Simulation summary

Task: estimate the r²SCAN+rVV10 result for free-standing TiO2(001) (α-PbO2-type parent phase, Pbcn, No. 60, thickness of 6 cation layers) (4.5 × 5.5 × 4.9 Å cell setting, 2×1 lateral supercell, uptake of 3 H2O per 50 Å² of each surface) (remark: not checked against measurements).
Answer: ECN of cation layer 1 from each surface, averaged over the two sides 5.2, ECN of cation layer 2 from each surface, averaged over the two sides 5.5 and ECN of cation layer 3 from each surface, averaged over the two sides 5.5

Task: estimate the HSE06 on r²SCAN geometries result for In-site-doped InSb (F-43m) with 9.0×10²⁰ Sn atoms per cm³ (6.25% of that sublattice) (periodic impurity array (q = 0), undoped r2SCAN+rVV10 latt. params., w/o SOC) (remark: not checked against measurements).
Answer: VBM shift upon doping, with host-core alignment -0.067 eV, unfolded spectral weight of the valence band maximum 99 %, Sn contribution to the valence band maximum 1.0 %, change in CBM energy due to doping, with the host atom cores as reference -0.207 eV, unfolded spectral weight of the conduction band minimum 95 % and Sn-projected weight of the conduction-band edge 4.7 %

Q: What does HSE06-D3(BJ)//r²SCAN+rVV10 give for the etch step (*Si)2(*SiH)SiBr + Br2(g) → (*Si)(*SiH)SiBr2 + *SiBr (Br2 breaking the Si-Si back bond) on Si(100)-(2×1), with one H on each dimer atom (1.18 nm² cell) (remark: not checked against measurements)?
A: The E_ads of the reactant (negative if bound) is -0.44 eV and the reaction energy from separated reactants to product is -0.92 eV.

Q: What does RPBE ΔSCF on r²SCAN+rVV10 geometries give for a Se atom (bonded to 2 H, and to Ir of the surface) of intact adsorbed H2Se on bare Ir(111) (coverage 0.98 per nm²) (remark: not checked against measurements; at best metastable, as a reacted form is lower)?
A: The XPS chemical shift of Se 3d5/2 vs. Se bonded to 2 H in H2Se(g) (adsorbate-free surface work function added) is -0.93 eV.

Task: estimate the r²SCAN ΔSCF on r²SCAN+rVV10 geometries result for a surface Ta atom (bonded to 14 Ta, and to N of the adsorbate; 2.2 Å below the adsorbate-free surface's top heavy atom) beside reacted NF3 (split into N (on Ta) and 3 × F (on Ta)) on bare Ta(110) (coverage 0.81 per nm²) (remark: its lab check passed, but had no case like this; other products may be lower).
Answer: Ta 4f7/2 core-level binding energy (CLBE, Fermi-level reference, aligned to one measured peak) 22.04 eV, Ta 4f7/2 relative binding energy (substrate line set to zero) 0.48 eV, initial-state part of BE(Ta 4f7/2) − BE(substrate Ta 4f7/2) 0.48 eV and final-state component of the Ta 4f7/2 CLS (referenced to the substrate line) 0.00 eV

Q: What does r2SCAN give for a Zn atom (bonded to 3 O; to 4 O without the defect; 2.43 Å from the defect) at interstitial H (charge -1; as a hydroxyl; nearest metals Zn at 2.4 Å, Zn at 2.6 Å, In at 2.7 Å, In at 2.8 Å and In at 2.8 Å) in amorphous ternary oxide containing indium and zinc in a mole ratio of 2 to 1 (remark: not checked against measurements; a learned potential made the glass; it may ionize in a larger cell; metals trap two of the electrons, and in HSE06 such forms are almost never as stable as charge +1; without the cell's charged background, about 0.2 eV higher per unit of positive charge; with the core hole its sign may differ)?
A: The Zn 1s BE shift (initial state only) vs. mean Zn BE of the defect-free film is 0.72 eV and the Zn 1s binding energy shift without final-state effects, relative to the same atom in the absence of the defect is 0.42 eV.

Q: What does r²SCAN-D4/SMD//B3LYP-D4 give for the oxidation of SiF3-CH2SiH3 at its Si-C bond by HO2⁻ ion in water (cluster model of SiC or SiCO) (multistep oxidation in 1 M etchant with 3 extra explicit solvent waters) (remark: this method missed its lab check)?
A: The ΔG‡ at 25 °C (maximum rise in G from the reactants or any prior on- or off-path minimum) is 86.4 kJ/mol and the log₁₀(k_TST/s⁻¹) per bond (25 °C, [etchant] = 1 M) is -2.3.

Q: What does transition-state theory on RPBE with r²SCAN+rVV10's prefactor give for a single Mn adatom on the Au(111) surface (remark: the same calculation in r2SCAN+rVV10 missed its lab check on barriers; only a scale, as the barrier is under 3 kT)?
A: The jump rate per path along the easiest diffusion direction at 25 °C is 3.2e+11 s⁻¹, the jump rate per path along the easiest diffusion direction at 100 °C is 4.7e+11 s⁻¹, the jump rate per path along the easiest diffusion direction at 250 °C is 7.5e+11 s⁻¹ and the jump rate per path along the easiest diffusion direction at 400 °C is 9.7e+11 s⁻¹.

Task: estimate the LAK on r²SCAN geometries result for an O atom (bonded to 2 In and 1 Ga; 2.98 Å from the defect) at interstitial H (charge +1; as a hydroxyl; nearest metals In at 2.6 Å, In at 2.6 Å, In at 2.8 Å, Ga at 2.8 Å and Ga at 3.0 Å) in amorphous In-Ga oxide (In:Ga = 2:1) (remark: such values missed their lab check; a learned potential made the glass).
Answer: electric quadrupole coupling constant C_Q of the O-17 nucleus 4.15 MHz

Q: What does HSE06 at r²SCAN's lattice give for Na incorporated on the Ga sublattice in wurtzite gallium nitride (space group P63mc, #186) (charge +1, C3v symmetry, local vibrational mode: the 3rd highest of 3, mostly of atoms other than the defect's Na, in a phonon gap) (remark: its lab check passed, but had no case like this; the ground state's spin is unsure)?
A: The wave number within the harmonic approximation is 449 cm-1.

Task: estimate the r²SCAN+rVV10 on r²SCAN geometries result for the recoil ejection of AlF from the surface of a-Al2O3 with OH (reconstructed) + 3.6 HF nm⁻² (AlF with its shared ligands kicked outward normal to the surface, its Al bonded to 5 surface O atoms and its F atoms making 1 bonds to surface Al, Al 3.63 Å under the uppermost atom, 1.11 nm², 0 K) (remark: not checked against measurements; a learned potential made the glass).
Answer: ΔE for removal of neutral AlF to infinity (all atoms frozen) 14.30 eV

Q: What does PBEsol give for Ag substituting for Ru at the Σ3 (111)[1-10] symmetric tilt grain boundary in CsCl-type RuAl (one solute atom per 0.62 nm²) (remark: not checked against measurements; the fracture surfaces are metastable)?
A: The Rice-Wang change in work of separation per solute atom, solute at its most stable site on either fracture surface (negative if embrittling) is -2.35 eV.

Task: estimate the r2SCAN result for Ir at the bcc Mo Σ9 (221)[1-10] symmetric tilt GB (solute on the Mo site 0.8 Å away from the interface plane, boundary area of 0.89 nm² per solute atom) (remark: this method missed its lab check).
Answer: segregation energy relative to a substitutional site in bulk Mo (negative = favorable segregation) -1.64 eV

Task: estimate the LAK on r²SCAN geometries result for a metal with a share of the trapped electrons at an O vacancy (charge 0) in In-Ga-Zn oxide (amorphous, 3:1:1 metal atomic ratio) (remark: such values missed their lab check; a learned potential made the glass; some sites may ionize in a larger cell; some sites include a lasting rearrangement of the glass).
Answer: average magnitude of C_Q(⁷¹Ga) over 11 such Ga sites 17.1 MHz, lower end of the range of unsigned ⁷¹Ga quadrupole couplings C_Q at 11 such gallium sites 9.3 MHz, magnitude of the strongest ⁷¹Ga NMR quadrupolar coupling C_Q among 11 such Ga sites 27.6 MHz, standard deviation (1σ) of the magnitude of the ⁷¹Ga quadrupolar coupling constant C_Q over 11 sites where that atom is Ga 5.4 MHz, average absolute ⁷¹Ga C_Q of the 7 Ga sites with 3 O bonds 14.9 MHz and average absolute ⁷¹Ga C_Q of the 4 Ga sites with 4 O bonds 20.8 MHz

Q: What does rev-vdW-DF2 give for PFO* → PO* + F* on Co(0001) (remark: this method missed its lab check)?
A: The forward activation barrier from the adsorbed reactant is 0.77 eV.

Task: estimate the ωB97M(2) with measured sublimation enthalpies result for the reaction Pt(MeCp)(CH3)3(g) + 18 N2O(g) → Pt(s) + 9 CO2(g) + 8 H2(g) + 18 N2(g) (remark: the same calculation in ωB97M-V missed its lab check).
Answer: ΔH_rxn(298 K) -53.71 eV

Task: estimate the HISS result for a germanium vacancy near the interface of SiO2 with the (001) surface of relaxed Si0.25Ge0.75 (6.1 Å into Si0.25Ge0.75 from interface no. 2, site having 3 Ge and 1 Si atoms as bonding partners) (remark: one site in one model; a nearby site is lower; a lower state of another sort isn't counted; the same calculation in HSE06 missed its lab check).
Answer: spacing of the (q/q−1) and (q+1/q) charge transition levels, U_eff = ε(q/q−1) − ε(q+1/q), at q = -1 0.50 eV, spacing of the (q/q−1) and (q+1/q) charge transition levels, U_eff = ε(q/q−1) − ε(q+1/q), at q = -2 0.33 eV and spacing of the (q/q−1) and (q+1/q) charge transition levels, U_eff = ε(q/q−1) − ε(q+1/q), at q = -3 0.26 eV

Task: estimate the G0W0@ωB97X-D3(BJ)//ωB97X-D3(BJ) result for gaseous Mg(EtCp) (name: (ethylcyclopentadienyl)magnesium) (remark: not checked against measurements).
Answer: ionisation energy of occupied level 13, counted from the highest, degenerate levels grouped 17.5 eV, ionisation energy of occupied level 14, counted from the highest, degenerate levels grouped 17.9 eV, ionisation energy of occupied level 15, counted from the highest, degenerate levels grouped 20.3 eV, ionisation energy of occupied level 16, counted from the highest, degenerate levels grouped 22.1 eV, ionisation energy of occupied level 17, counted from the highest, degenerate levels grouped 24.5 eV and ionisation energy of occupied level 18, counted from the highest, degenerate levels grouped 26.7 eV

Task: estimate the r2SCAN result for an Cr atom inserted into amorphous Si3N4 (0 charge state, average over supercells) (remark: not checked against measurements; a learned potential made the glass; the guest binds to a flaw of the glass in some cells; the glass settles at the lowest site, which raises the barrier; a lower path may be missing).
Answer: overall barrier to travel 10 Å from the most stable position 3.89 eV

Task: estimate the PBEsol on HSE06 geometries result for Ca on Y's site next to Zr on Y's site in cubic Y2O3 (space group Ia-3) (charge -1, spin 1/2, on the Y site with 6 O at a mean 2.28 Å and the Y site with 6 O at a mean 2.28 Å, about C1 symmetry, nucleus: Zr with 6 O at 2.14 to 2.29 Å, part of the defect and with the most spin) (remark: not checked against measurements).
Answer: quadrupolar coupling constant of ⁹¹Zr -25.8 MHz

Task: estimate the DD-PBE0 on HSE06 geometries result for F incorporated on the C sublattice paired with vanadium incorporated on the Si sublattice in 4H-silicon carbide (4H polytype, charge 0, spin 1, on the hexagonal site of Si and the quasi-cubic site of C, about Cs symmetry, nucleus: Si with 4 C at 1.86 to 1.89 Å, 3.05 Å from the atom with the most spin, mean of 2 alike) (remark: the isotropic part lacks core polarization).
Answer: A_iso(²⁹Si) -4.19 MHz and ²⁹Si anisotropic HFCC A_aniso (A∥ = A_iso + 2A_aniso) -0.45 MHz

Q: What does r2SCAN give for an SnS-type monolayer of SiS (in a form with the polar displacement turned along the zigzag axis, on the polar form's lattice) (remark: not checked against measurements; the gap closes away from the polar form, so it's sensitive to the k-mesh; the gap closes, so it's sensitive to the k-mesh)?
A: The energy difference ΔE relative to the polar phase is 1530.75 meV per 4-atom cell.

Q: What does r2SCAN give for zinc blende ZnO with Na on 25% of the cation sites and Sc on 25% of the cation sites (stress-free, one quasi-random Zn24Na12Sc12O48 cell) (remark: not checked against measurements)?
A: The energy relative to the rock salt phase is 197.7 meV per formula unit.

Task: estimate the r2SCAN result for an O atom (bonded to 2 In and 1 Ga; 3.19 Å from the defect) at interstitial H (charge -1; as a hydroxyl; nearest metals Ga at 2.6 Å, Ga at 2.6 Å, Ga at 2.7 Å, Ga at 2.8 Å and Ga at 3.0 Å) in amorphous ternary oxide containing indium and gallium in a mole ratio of 1 to 5 (remark: not checked against measurements; a learned potential made the glass; metals trap two of the electrons, and in HSE06 such forms are almost never as stable as charge +1; includes a lasting rearrangement of the glass; without the cell's charged background, about 0.2 eV higher per unit of positive charge; with the core hole its sign may differ).
Answer: O 1s BE shift (initial state only) vs. mean O BE of the defect-free film 0.17 eV and O 1s binding energy shift without final-state effects, relative to the same atom in the absence of the defect 0.17 eV

Task: estimate the PBEsol on rescaled r²SCAN geometries result for N_i migration in Re (rhenium) (space group P63/mmc, #194) (remark: the same calculation in r2SCAN missed its lab check on diffusivities).
Answer: Em (3D diffusion, without ZPE) 2.03 eV and energy barrier to diffusion in 3D with zero-point vibrational energy from r2SCAN 2.01 eV

Q: What does r2SCAN give for an O atom (bonded to 2 In and 1 Ga; to 3 In and 1 Ga without the defect; 3.27 Å from the defect) at interstitial H (charge +1; as a hydroxyl; nearest metals In at 2.7 Å, In at 2.7 Å, In at 2.8 Å, In at 2.9 Å and In at 3.0 Å) in amorphous In-Ga oxide (In:Ga = 3:1) (remark: not checked against measurements; a learned potential made the glass; includes a lasting rearrangement of the glass; without the cell's charged background, about 0.2 eV higher per unit of positive charge; with the core hole its sign may differ)?
A: The O 1s BE shift (initial state only) vs. mean O BE of the defect-free film is -0.30 eV and the O 1s binding energy shift without final-state effects, relative to the same atom in the absence of the defect is -0.44 eV.

Task: estimate the B2GP-PLYP-D3(BJ)//ωB97X-D3(BJ) result for the gas-phase dissociative electron attachment e⁻ + Mn(SiH3)(CO)5 → Mn(CO)5⁻ + SiH3 (remark: not checked against measurements; the double hybrid and the other functionals disagree).
Answer: thermochemical threshold at 0 K -1.02 eV

Task: estimate the r2SCAN result for the F-decorated V_O near the interface of SiO2 on the polar faces of 4H-polytype SiC (0.7 Å into the amorphous SiO2 from interface 2, the C face (000-1) of 4H-SiC against SiO2) (remark: one site in one model; its depth differs with its charge; not checked against measurements).
Answer: fluorine binding energy (> 0 if bound) relative to the interstitial 7.3 Å within 4H-SiC, EF at the VBM of 4H-SiC 4.89 eV, energy to release F into an interstitial site 7.3 Å into 4H-SiC, Fermi level mid-gap in 4H-SiC 4.97 eV and dissociation energy to interstitial F 7.3 Å inside the 4H-SiC, Fermi level at the bottom of the 4H-SiC conduction band 4.87 eV

Task: estimate the r²SCAN-D4/SMD//B3LYP-D4 result for the breaking of the Sn-O bond in a cluster model of SnO2, Sn(OH)F2-OSn(OH)3, on reaction with F⁻ in the aqueous phase (explicit solvation by 3 extra H2O, etchant conc. 1 M, alternate mechanism to the lowest found, via initial addition of the new ligand to the metal) (remark: this method missed its lab check; the metal has fewer neighbors than in many solids, so may react far more easily than its film; the metal may hold too few waters; ωB97M-V's barriers on metals are below measured ones; forms with a further bridge, which can be much lower, were left out).
Answer: maximum Gibbs energy rise from the reactants or any minimum to a later transition state at 25 °C 71.0 kJ/mol

Q: What does r2SCAN give for the (100) face of ZrAl3 (zirconium trialuminide) (space group I4/mmm, #139) (D023 structure, 16.0 Å slab, relaxed in the 1×1 cell, cut between atomic planes 2.00 Å apart, with Zr and Al outermost on both sides)?
A: The work function φ is 4.30 eV.
Experiment gives ZrAl3 (phase not stated) a work function of 3.31 eV (1400 K, approximate).

Q: What does rev-vdW-DF2 give for subsurface interstitial Cl under the Al-terminated γ-TiAl(110) surface (indices of the four-atom cell, 1.5 Cl atoms/nm², most stable site up to 2.15 Å deep) (remark: metastable, as a structure with a displaced host atom lies lower)?
A: The maximal displacement magnitude among host atoms is 0.85 angstrom and the host strain energy E_strain is 2.62 eV.

Task: estimate the r²SCAN+rVV10 result for a freestanding 6-cation-layer (-201) slab cleaved from bulk C2/m β-Ga2O3 (2×1, each face 1 × (O → 2 Cl) per 45 Å² cell, cell for indices 12.2 × 3.0 × 5.8 Å) (remark: not checked against measurements).
Answer: surface energy (mean of both faces, relative to the crystal and free HCl and H2O at 0 K) 0.63 J/m2, energy relative to the bulk β (C2/m) phase and free HCl and H2O at 0 K 146.0 meV per cation, total-energy change per oxygen atom of the bare film replaced by 2 Cl, with uptake of HCl and release of H2O (exothermic if negative) -1.861 eV, abs(E_vac(top face) − E_vac(bottom face)) 0.00 eV and IP − IP_bare (each from the bulk valence band edge and averaged over both faces) 0.62 eV